Relaxed structures from a DFT study of interstitial Zn at the As core of the perfect 60° dislocation in GaAs (F-43m)

They can include metastable forms and reference structures, such as a clean host or a free molecule. Learned potentials proposed many of the starting structures, and made any amorphous part.

The defect in the dipole's cell (As288Ga288Zn, charge +2), relaxed in r2SCAN:
577
Lattice="18.9511 -19.7375 -0.8986 22.6495 19.7375 0.508 0 0 16.0337" pbc="T T T"
As 24.827 -0.437 -0.224
As 23.02 -3.711 0.015
Ga 18.349 -2.883 -0.003
Ga 25.327 -2.873 0.018
Ga 23.184 -6.175 0.145
As 16.107 -3.756 0.079
As 20.64 -16.859 0.215
Ga 23.012 -16.018 0.217
As 23.185 -13.555 0.242
As 25.606 -10.274 0.236
Ga 20.928 -9.455 0.226
As 20.877 -6.994 0.165
As 27.96 -6.923 0.212
Ga 16.273 -6.205 0.222
As 30.339 -3.439 0.193
Ga 16.122 -16.041 0.271
As 16.277 -13.587 0.329
Ga 25.545 -12.761 0.261
Ga 18.577 -12.743 0.269
As 18.625 -10.287 0.269
Ga 27.952 -9.439 0.279
Ga 30.302 -5.994 0.278
Ga 14.07 -9.493 0.383
As 14.015 -7.065 0.385
Ga 11.645 -3.082 0.422
As 11.786 -10.295 0.511
Ga 32.879 -2.742 0.498
As 11.149 -0.657 0.503
Ga 9.472 -6.398 0.623
As 7.158 -7.059 0.726
As 40.425 -0.439 0.667
As 33.504 -0.322 0.741
Ga 35.914 0.441 0.697
As 9.461 -4.004 0.751
As 36.462 2.863 0.841
Ga 5.164 -2.863 0.884
Ga 32.141 3.964 1.01
Ga 34.446 7.034 0.962
As 5.697 -0.433 1.087
Ga 1.19 0.444 1.054
As 29.906 3.105 1.146
As 32.133 6.353 1.062
Ga 8.084 0.409 1.175
As 8.817 2.78 1.156
Ga 27.566 7.067 1.243
Ga 29.814 10.267 1.165
Ga 11.361 3.485 1.314
As 11.315 6.018 1.268
Ga 13.659 6.933 1.342
As 13.66 9.448 1.284
As 27.523 9.488 1.259
Ga 25.329 13.583 1.343
Ga 25.453 3.738 1.417
As 18.413 6.154 1.417
As 25.317 6.183 1.357
Ga 20.722 6.982 1.41
As 20.673 9.442 1.381
Ga 16.007 10.272 1.356
Ga 22.977 10.277 1.355
As 23.027 12.734 1.383
As 16.065 12.758 1.36
Ga 18.426 13.554 1.401
As 25.5 16.039 1.422
As 16.266 2.846 1.481
As 23.217 2.857 1.51
Ga 18.577 3.693 1.502
As 18.621 16.018 1.462
Ga 20.994 16.861 1.47
As 14.454 -0.538 1.616
Ga 16.707 0.407 1.668
Ga 23.626 0.419 1.736
As 21.366 -0.443 1.752
As 28.277 -0.362 1.777
As 19.523 -3.718 2.024
Ga 21.802 -2.883 1.987
As 26.608 -3.66 2.067
Ga 14.943 -2.964 2.069
Ga 28.953 -2.774 2.125
Ga 30.272 0.899 2.069
Ga 19.531 -16.022 2.227
Ga 22.034 -12.732 2.247
As 22.093 -10.268 2.233
Ga 24.422 -9.453 2.231
As 17.424 -7.015 2.228
As 24.391 -6.979 2.165
Ga 19.703 -6.175 2.16
Ga 26.718 -6.139 2.191
As 17.2 -16.888 2.261
As 19.708 -13.564 2.266
Ga 15.182 -12.737 2.346
As 29.118 -10.315 2.303
Ga 17.484 -9.465 2.277
As 31.478 -6.888 2.313
As 15.201 -10.301 2.372
Ga 12.872 -6.293 2.41
As 12.758 -3.872 2.404
Ga 10.639 -9.537 2.539
Ga 33.856 -6.124 2.459
As 34.016 -3.641 2.509
As 10.614 -7.135 2.6
Ga 36.451 -2.866 2.573
As 36.97 -0.436 2.689
Ga 39.35 0.418 2.68
Ga 6.067 -6.223 2.756
Ga 8.441 -3.109 2.802
Ga 32.574 0.726 2.789
As 6.147 -3.787 2.86
Ga 35.464 3.783 2.864
As 35.541 6.206 2.945
As 33.174 3.081 2.983
As 9.029 -0.742 3.125
As 2.264 -0.415 3.051
Ga 4.631 0.445 3.093
As 5.195 2.869 3.116
Ga 30.998 7.106 3.09
As 30.965 9.509 3.147
Ga 7.632 3.64 3.163
Ga 28.765 3.898 3.168
As 7.755 6.122 3.173
As 28.72 6.305 3.23
As 12.675 2.724 3.34
Ga 10.133 6.901 3.252
Ga 12.489 10.321 3.267
Ga 26.394 10.297 3.28
As 26.421 12.734 3.33
As 26.602 2.909 3.427
Ga 15.003 3.651 3.444
As 14.885 6.129 3.367
As 21.888 6.157 3.418
Ga 17.217 6.971 3.408
Ga 24.167 7.002 3.365
As 17.184 9.444 3.369
As 24.114 9.451 3.351
Ga 19.514 10.263 3.386
As 19.573 12.727 3.402
Ga 21.901 13.561 3.398
Ga 24.427 16.887 3.443
Ga 13.141 0.268 3.491
As 19.774 2.858 3.531
Ga 22.051 3.703 3.499
As 22.096 16.019 3.462
As 17.899 -0.445 3.722
Ga 20.167 0.413 3.715
Ga 27.049 0.493 3.728
As 24.827 -0.437 3.782
As 23.019 -3.711 4.022
Ga 18.345 -2.882 4.005
Ga 25.326 -2.873 4.026
As 16.107 -3.756 4.097
As 20.639 -16.859 4.223
Ga 23.012 -16.02 4.224
As 25.606 -10.273 4.247
Ga 20.928 -9.454 4.234
As 20.877 -6.993 4.172
As 27.959 -6.922 4.221
Ga 16.272 -6.203 4.232
Ga 23.184 -6.174 4.153
As 30.339 -3.439 4.202
Ga 16.123 -16.042 4.278
As 16.277 -13.589 4.334
As 23.185 -13.556 4.251
Ga 25.545 -12.759 4.272
Ga 18.577 -12.743 4.277
As 18.624 -10.286 4.276
Ga 27.952 -9.438 4.288
Ga 30.302 -5.993 4.286
Ga 14.071 -9.496 4.392
As 14.018 -7.071 4.394
Ga 11.641 -3.029 4.422
As 11.131 -0.654 4.409
As 11.787 -10.297 4.52
Ga 32.879 -2.742 4.507
Ga 9.47 -6.385 4.63
As 7.159 -7.059 4.734
As 40.424 -0.439 4.676
As 33.504 -0.322 4.749
Ga 35.914 0.44 4.705
As 9.471 -3.999 4.751
As 36.462 2.863 4.848
Ga 5.158 -2.86 4.889
Ga 32.141 3.963 5.019
Ga 34.446 7.033 4.971
As 5.7 -0.441 5.09
Ga 8.112 0.346 5.099
Ga 1.188 0.444 5.061
As 32.133 6.352 5.071
As 8.817 2.748 5.158
As 29.906 3.105 5.155
Ga 29.814 10.269 5.173
Ga 11.35 3.469 5.297
As 11.315 6.01 5.273
Ga 13.655 6.93 5.346
Ga 27.565 7.068 5.251
As 13.659 9.446 5.292
As 27.523 9.489 5.268
Ga 25.452 3.739 5.425
As 18.412 6.153 5.424
As 25.317 6.183 5.365
Ga 20.72 6.982 5.418
As 20.672 9.441 5.389
Ga 16.006 10.272 5.364
Ga 22.976 10.277 5.363
As 23.026 12.734 5.392
As 16.065 12.758 5.368
Ga 18.425 13.554 5.409
Ga 25.328 13.582 5.351
As 25.497 16.037 5.431
As 16.261 2.841 5.484
As 23.217 2.857 5.518
Ga 18.568 3.691 5.51
As 18.621 16.018 5.47
Ga 20.993 16.861 5.477
As 14.449 -0.538 5.575
Ga 16.683 0.396 5.679
Ga 23.628 0.419 5.742
As 21.37 -0.442 5.757
As 28.276 -0.363 5.785
As 19.525 -3.719 6.03
Ga 21.802 -2.883 5.995
As 26.606 -3.66 6.075
Ga 14.936 -2.933 6.08
Ga 28.952 -2.774 6.134
Ga 30.271 0.898 6.078
Ga 19.53 -16.021 6.235
As 22.091 -10.268 6.242
Ga 24.421 -9.453 6.24
As 17.426 -7.016 6.236
As 24.39 -6.979 6.174
Ga 19.704 -6.175 6.167
Ga 26.717 -6.139 6.2
As 17.199 -16.886 6.271
As 19.707 -13.564 6.275
Ga 22.033 -12.732 6.255
As 29.118 -10.318 6.311
Ga 17.485 -9.465 6.286
As 31.477 -6.889 6.322
Ga 15.184 -12.745 6.352
As 15.206 -10.312 6.375
Ga 12.871 -6.286 6.411
As 12.758 -3.87 6.39
Ga 10.639 -9.535 6.547
Ga 33.856 -6.125 6.467
As 34.016 -3.641 6.518
As 10.613 -7.133 6.604
Ga 36.452 -2.866 6.581
As 36.97 -0.435 6.698
Ga 39.35 0.419 6.689
Ga 6.068 -6.22 6.761
Ga 8.449 -3.106 6.794
Ga 32.573 0.724 6.798
As 6.152 -3.785 6.862
Ga 35.464 3.782 6.873
As 33.174 3.079 6.991
As 35.541 6.204 6.953
As 9.044 -0.739 7.104
As 2.261 -0.417 7.058
Ga 4.629 0.441 7.085
As 5.195 2.865 7.122
Ga 30.998 7.106 7.098
Ga 7.637 3.627 7.153
Ga 28.765 3.898 7.176
As 7.756 6.113 7.179
As 28.72 6.305 7.237
As 30.965 9.508 7.154
As 12.672 2.714 7.331
Ga 10.133 6.896 7.253
Ga 12.488 10.32 7.274
Ga 26.394 10.297 7.288
As 26.422 12.735 7.337
Ga 13.14 0.253 7.45
As 26.602 2.908 7.435
Ga 14.999 3.646 7.444
As 14.883 6.126 7.372
As 21.888 6.158 7.426
Ga 17.215 6.969 7.414
Ga 24.167 7.003 7.373
As 17.183 9.443 7.376
As 24.114 9.451 7.359
Ga 19.513 10.262 7.394
As 19.572 12.726 7.41
Ga 21.899 13.56 7.405
Ga 24.422 16.887 7.448
As 19.775 2.858 7.536
Ga 22.05 3.704 7.507
As 22.092 16.019 7.471
As 17.917 -0.447 7.717
Ga 20.177 0.414 7.721
Ga 27.047 0.493 7.737
As 24.826 -0.437 7.792
As 23.018 -3.71 8.031
Ga 18.349 -2.882 8.012
Ga 25.325 -2.873 8.035
As 16.11 -3.753 8.098
As 20.639 -16.86 8.231
Ga 23.013 -16.02 8.226
Ga 20.926 -9.453 8.243
As 20.875 -6.992 8.182
As 27.959 -6.924 8.229
Ga 16.274 -6.2 8.239
Ga 23.183 -6.173 8.162
As 30.339 -3.44 8.21
Ga 16.122 -16.041 8.289
As 16.276 -13.587 8.346
As 23.185 -13.557 8.258
Ga 25.546 -12.766 8.276
Ga 18.576 -12.742 8.286
As 18.623 -10.286 8.287
As 25.606 -10.277 8.254
Ga 27.952 -9.441 8.295
Ga 30.301 -5.994 8.294
Ga 14.076 -9.512 8.392
As 14.028 -7.093 8.38
Ga 11.647 -3.038 8.404
As 11.136 -0.663 8.395
As 11.787 -10.3 8.526
Ga 32.879 -2.743 8.515
Ga 9.47 -6.388 8.634
As 7.158 -7.061 8.739
As 9.473 -4 8.749
As 40.424 -0.439 8.685
Ga 35.914 0.44 8.714
As 33.504 -0.322 8.758
Ga 5.151 -2.865 8.884
As 36.462 2.863 8.858
Ga 32.14 3.962 9.027
Ga 34.445 7.031 8.978
As 5.689 -0.445 9.089
Ga 8.098 0.339 9.056
Ga 1.189 0.443 9.067
As 32.132 6.35 9.078
As 8.813 2.738 9.161
As 29.905 3.104 9.163
Ga 29.813 10.267 9.18
Ga 11.343 3.461 9.277
As 11.316 6.004 9.279
Ga 13.656 6.929 9.349
Ga 27.565 7.067 9.259
As 13.659 9.445 9.299
As 27.522 9.488 9.275
Ga 25.452 3.738 9.433
As 18.413 6.154 9.431
As 25.317 6.182 9.373
Ga 20.72 6.982 9.425
As 20.672 9.441 9.398
Ga 16.006 10.271 9.371
Ga 22.976 10.276 9.37
As 23.025 12.733 9.399
As 16.065 12.757 9.376
Ga 18.425 13.554 9.418
Ga 25.326 13.581 9.356
As 25.492 16.035 9.436
As 16.265 2.837 9.485
As 23.216 2.857 9.526
Ga 18.571 3.692 9.515
As 18.621 16.017 9.479
Ga 20.993 16.861 9.486
As 14.478 -0.539 9.559
Ga 16.71 0.392 9.669
As 21.368 -0.442 9.77
As 28.276 -0.363 9.794
Ga 23.627 0.419 9.754
As 19.524 -3.718 10.04
Ga 21.802 -2.883 10.005
As 26.606 -3.661 10.084
Ga 14.956 -2.932 10.088
Ga 28.952 -2.775 10.142
Ga 30.271 0.897 10.086
Ga 19.53 -16.022 10.243
As 22.092 -10.268 10.249
Ga 24.421 -9.454 10.246
As 17.423 -7.013 10.246
As 24.39 -6.979 10.182
Ga 19.703 -6.174 10.178
Ga 26.717 -6.14 10.208
As 17.199 -16.887 10.28
As 19.707 -13.564 10.283
Ga 22.033 -12.732 10.262
As 29.118 -10.322 10.319
Ga 17.483 -9.463 10.295
As 31.477 -6.891 10.33
As 12.794 -3.931 10.341
Ga 15.182 -12.738 10.365
As 15.201 -10.302 10.392
Ga 12.888 -6.339 10.399
Ga 33.856 -6.126 10.476
As 34.016 -3.642 10.526
Ga 10.637 -9.543 10.553
As 10.615 -7.141 10.607
Ga 36.452 -2.866 10.59
As 36.97 -0.436 10.707
Ga 39.35 0.418 10.698
Ga 6.062 -6.232 10.766
Ga 8.425 -3.14 10.779
Ga 32.573 0.725 10.806
As 6.129 -3.796 10.866
Ga 35.464 3.783 10.882
As 33.173 3.08 11
As 35.541 6.205 10.962
As 8.915 -0.74 11.122
As 2.261 -0.417 11.068
Ga 4.625 0.447 11.082
As 5.193 2.866 11.129
Ga 30.997 7.103 11.106
Ga 7.635 3.621 11.153
Ga 28.764 3.896 11.185
As 7.755 6.108 11.188
As 28.719 6.303 11.246
As 30.963 9.505 11.162
As 12.682 2.764 11.347
Ga 10.132 6.89 11.257
Ga 12.488 10.318 11.282
Ga 26.392 10.294 11.295
As 26.416 12.73 11.344
As 26.601 2.908 11.443
As 14.89 6.138 11.379
As 21.888 6.157 11.434
Ga 17.223 6.975 11.422
Ga 24.167 7.001 11.381
As 17.185 9.447 11.385
As 24.112 9.449 11.367
Ga 19.515 10.264 11.402
As 19.573 12.727 11.419
Ga 21.9 13.561 11.414
Ga 13.326 0.383 11.458
As 19.775 2.858 11.544
Ga 15.03 3.667 11.451
Ga 22.052 3.703 11.514
As 22.094 16.019 11.48
Ga 24.424 16.886 11.457
As 17.908 -0.446 11.73
Ga 20.173 0.414 11.735
Ga 27.048 0.493 11.746
As 24.826 -0.437 11.801
As 11.235 -0.826 11.861
As 23.019 -3.711 12.039
Ga 18.352 -2.88 12.024
Ga 25.326 -2.873 12.043
As 16.11 -3.752 12.11
As 20.639 -16.859 12.24
Ga 23.011 -16.019 12.236
As 20.876 -6.993 12.19
As 27.959 -6.924 12.237
Ga 23.184 -6.174 12.17
As 30.339 -3.44 12.218
Ga 16.122 -16.041 12.297
As 23.184 -13.556 12.266
Ga 25.545 -12.763 12.283
Ga 18.577 -12.743 12.294
As 18.624 -10.286 12.294
As 25.606 -10.276 12.261
Ga 20.927 -9.454 12.251
Ga 27.952 -9.441 12.303
Ga 16.272 -6.202 12.251
Ga 30.301 -5.995 12.303
Ga 11.662 -3.205 12.35
As 16.276 -13.587 12.354
Ga 14.072 -9.496 12.413
As 14.017 -7.07 12.412
As 11.787 -10.297 12.536
Ga 32.879 -2.743 12.524
Ga 9.466 -6.409 12.639
As 7.152 -7.066 12.747
As 9.45 -4.014 12.745
As 40.426 -0.439 12.694
Ga 35.914 0.44 12.723
As 33.503 -0.322 12.767
Ga 5.155 -2.871 12.898
As 36.462 2.863 12.866
Ga 32.141 3.963 13.036
Ga 34.446 7.033 12.987
As 5.673 -0.44 13.102
Ga 1.191 0.444 13.079
Ga 8.055 0.37 13.117
As 32.133 6.352 13.087
As 8.812 2.748 13.179
As 29.905 3.105 13.172
Ga 29.812 10.261 13.188
Ga 11.358 3.478 13.315
As 11.316 6.011 13.292
Ga 27.565 7.065 13.268
As 13.659 9.445 13.308
As 27.52 9.485 13.284
Ga 25.452 3.737 13.442
As 18.414 6.155 13.441
As 25.316 6.181 13.382
Ga 13.662 6.93 13.362
Ga 20.723 6.982 13.434
As 20.673 9.442 13.406
Ga 16.007 10.271 13.381
Ga 22.977 10.276 13.379
As 23.026 12.733 13.408
As 16.065 12.757 13.385
Ga 18.426 13.554 13.427
Ga 25.327 13.58 13.366
As 25.493 16.036 13.447
As 16.271 2.845 13.499
As 23.216 2.856 13.535
Ga 18.58 3.694 13.525
As 18.621 16.018 13.488
Ga 20.994 16.861 13.495
As 14.442 -0.519 13.607
Ga 16.708 0.403 13.686
As 21.369 -0.443 13.779
As 28.276 -0.363 13.803
Ga 23.628 0.419 13.762
As 19.526 -3.719 14.05
Ga 21.804 -2.884 14.014
As 26.607 -3.661 14.092
Ga 14.946 -2.936 14.092
Zn 11.169 -0.486 14.148
Ga 30.271 0.899 14.095
As 24.39 -6.979 14.19
Ga 19.705 -6.176 14.186
Ga 26.718 -6.14 14.216
Ga 28.952 -2.775 14.151
As 17.199 -16.886 14.288
Ga 19.531 -16.021 14.252
As 19.707 -13.564 14.291
Ga 22.034 -12.732 14.271
As 22.092 -10.268 14.258
As 29.118 -10.318 14.328
Ga 17.485 -9.466 14.303
Ga 24.422 -9.454 14.255
As 17.425 -7.016 14.253
As 31.478 -6.89 14.338
Ga 15.182 -12.739 14.373
As 15.203 -10.304 14.401
Ga 12.87 -6.286 14.432
As 12.754 -3.852 14.407
Ga 33.856 -6.125 14.484
As 34.016 -3.641 14.534
Ga 10.64 -9.537 14.563
As 10.612 -7.132 14.621
Ga 36.452 -2.866 14.598
As 36.97 -0.436 14.715
Ga 39.35 0.418 14.706
Ga 6.064 -6.234 14.778
Ga 8.441 -3.171 14.809
Ga 32.573 0.725 14.815
As 6.135 -3.796 14.88
Ga 35.464 3.783 14.89
As 33.174 3.08 15.009
As 35.541 6.205 14.97
As 2.265 -0.415 15.078
Ga 4.631 0.451 15.117
As 5.192 2.872 15.14
Ga 30.999 7.106 15.115
As 8.883 -0.759 15.191
Ga 7.629 3.634 15.175
Ga 28.765 3.898 15.194
As 7.754 6.118 15.195
As 30.965 9.51 15.171
As 28.72 6.306 15.255
Ga 10.131 6.897 15.275
Ga 12.489 10.32 15.292
Ga 26.393 10.293 15.305
As 12.685 2.753 15.379
As 14.889 6.137 15.393
As 21.888 6.156 15.444
Ga 17.223 6.974 15.432
Ga 24.167 7.001 15.39
As 17.185 9.446 15.394
As 24.113 9.45 15.376
Ga 19.515 10.263 15.411
As 19.573 12.727 15.428
As 26.417 12.731 15.354
Ga 21.901 13.561 15.423
As 26.602 2.909 15.452
Ga 15.033 3.665 15.466
Ga 22.052 3.702 15.524
As 22.095 16.019 15.489
Ga 24.426 16.887 15.469
Ga 13.307 0.351 15.588
As 19.776 2.858 15.555
As 17.901 -0.446 15.742
Ga 20.17 0.413 15.741
Ga 27.048 0.493 15.754
